Computed values

r²SCAN gives BiFeOTe2 in P1 a DOS at EF with SOC of 0.29 per eV per atom. r²SCAN gives AcAmN2 in R-3m a DOS at EF with SOC of 0.83 per eV per atom. r2SCAN+rVV10 gives PdGeTe4 in Cmc21 a DOS at EF with SOC of 0.31 per eV per atom. r²SCAN gives ordered Hf0.75Zr0.25Ru in Pmmm a DOS at EF with SOC of 0.18 per eV per atom and a cohesive energy including spin-orbit coupling of 6.84 eV atom⁻¹.